Simulation summary

HSE06 run on MgTiF6 (R-3), (01-12) surface, ending in F over 2 F, from the bulk band edges finished: electron affinity χ = 4.7 eV
HSE06 run on BaRe2O8·H2O(001) (P-1, triclinic), top layer a half-occupied layer of H, then a half-occupied layer of O, a half-occupied layer of H and O, from the bulk band edges finished: electron affinity χ = 3.1 eV
r²SCAN run on Zn2Ge2AsP3(100) (C2, monoclinic), top layer a half-occupied layer of P, then ZnGe, from the bulk band edges finished: electron affinity χ = 4.1 eV
HSE06 run on Mg2ZnAs2(10-10) (P3m1, trigonal), top layer a half-occupied layer of Mg, then MgAs, from the bulk band edges finished: electron affinity χ = 2.5 eV
HSE06 run on strontium titanate(110) (P4mm, tetragonal), top layer a half-occupied layer of O, then SrTiO, from the bulk band edges finished: electron affinity χ = 3.7 eV [experimental value: SrTiO3 (Pm-3m): electron affinity = 3.9 eV]
HSE06 run on Cd2TeSe (P-4m2), (001) surface, ending in half a plane of Cd over Se, from the bulk band edges finished: electron affinity χ = 4.4 eV
r2SCAN+rVV10 run on C12H24Br2FeN24O6(1-10) (P-1, triclinic), top layer O (out of NO2), then H (out of 3 H), H, H (out of 3 H), Br (out of BrO), O (out of BrO), 2 H (out of 3 H), 2 H (out of 3 H), H, NO (out of NO2) and C2N, from the bulk band edges finished: electron affinity χ = 4.5 eV
HSE06 run on cubic strontium hafnate(100) (Pm-3m, cubic), top layer SrO, then HfO2, from the bulk band edges finished: electron affinity χ = 0.0 eV
HSE06 run on MgAlON(110) (Pca2_1, orthorhombic), top layer O, then Mg, from the bulk band edges finished: electron affinity χ = 1.0 eV
HSE06 run on AgAuS4(110) (P2/c, monoclinic), top layer S, then S, from the bulk band edges finished: electron affinity χ = 4.9 eV
HSE06 run on GeV2O4F2 (Pnma), (110) surface, ending in O over V, from the bulk band edges finished: electron affinity χ = 3.2 eV
r²SCAN run on half-Heusler NbRuSb (F-43m), (110) surface, ending in NbRuSb over NbRuSb, from the bulk band edges finished: electron affinity χ = 3.8 eV
HSE06 run on Mg3HgS4(100) (P-43m, cubic), top layer Mg (out of MgHg), then 2 S, from the bulk band edges finished: electron affinity χ = 3.0 eV
HSE06 run on BiCuO2(010) (P2_1/m, monoclinic), top layer BiCuO2, then BiCuO2, from the bulk band edges finished: electron affinity χ = 3.4 eV
r2SCAN+rVV10 run on cesium tin(IV) iodide double perovskite(111), top layer CsI3, then Sn, from the bulk band edges finished: electron affinity χ = 5.5 eV
r2SCAN+U+rVV10 run on K4W2OCl10(114) (I4/mmm, tetragonal), top layer OCl2 (out of OCl4), then Cl, from the bulk band edges finished: electron affinity χ = 4.6 eV
r2SCAN+U run on Ba3Zr2MoO9(20-1) (C2/m, monoclinic), top layer Ba3O3, then Zr2MoO6, from the bulk band edges finished: electron affinity χ = 1.5 eV
HSE06 run on Sr2BiV3O11(100) (P-1, triclinic), top layer O, then O, from the bulk band edges finished: electron affinity χ = 3.4 eV
r2SCAN+rVV10 run on MgHg3Te4(110) (P-43m, cubic), top layer MgHgTe2, then Hg2Te2, from the bulk band edges finished: electron affinity χ = 4.9 eV
HSE06 run on Cs2TlBr5(101) (Pnma, orthorhombic), top layer 2 Br, then Cs, TlBr (out of CsTlBr), Cs (out of CsTlBr), Br and 2 Br, from the bulk band edges finished: electron affinity χ = 4.1 eV
r2SCAN+rVV10 run on stibnite (antimony trisulfide), (101) surface plane, top layer S, then S, from the bulk band edges finished: electron affinity χ = 4.6 eV
r2SCAN+rVV10 run on C5H4N2O5Pb(10-1) (P2_1/c, monoclinic), top layer H (out of CHN), then a half-occupied layer of Pb2H2O2, CN (out of CHN) and H2O2, from the bulk band edges finished: electron affinity χ = 3.0 eV
HSE06 run on MgTa2N4 (Cmcm), (001) surface, ending in half a plane of MgN over N, from the bulk band edges finished: electron affinity χ = 5.1 eV
HSE06 run on Cu2MgSnTe4(110) (I-42m, tetragonal), top layer Cu2Te2, then MgSnTe2, from the bulk band edges finished: electron affinity χ = 4.8 eV
HSE06 run on ilmenite-type magnesium metagermanate(0001), top layer Mg, then 3 O, from the bulk band edges finished: electron affinity χ = 0.7 eV
HSE06 run on TaVO4(010) (P2/c, monoclinic), top layer 2 O, then V, from the bulk band edges finished: electron affinity χ = 3.5 eV
HSE06 run on CsCu5Se3(101) (Pmma, orthorhombic), top layer Cu, then Se, from the bulk band edges finished: electron affinity χ = 3.2 eV
r²SCAN run on VFe4AlSi2(10-11) (R-3m, rhombohedral), top layer Al, then Fe, from the bulk band edges finished: electron affinity χ = 3.2 eV
HSE06 run on DyMn2O5 (Pbam), (100) surface, ending in O over O and Dy, from the bulk band edges (remark: 4f levels left out) finished: electron affinity χ = 3.4 eV
HSE06 run on PbFCl-type NdSeF(101), top layer Se, then F, from the bulk band edges (remark: 4f levels left out) finished: electron affinity χ = 4.4 eV
r2SCAN+rVV10 run on BaAl2Te4(100) (P4/nbm, tetragonal), top layer 2 Te, then BaAl2, from the bulk band edges finished: electron affinity χ = 3.8 eV
HSE06 run on ZrCuSiAs-type LaZnAsO (P4/nmm), (100) surface, ending in LaZnAsO over LaZnAsO, from the bulk band edges finished: electron affinity χ = 2.6 eV